Computed values

Sc7B8O3 (P-3m1), (10-18) face
functional: r²SCAN
work function: 2.98 eV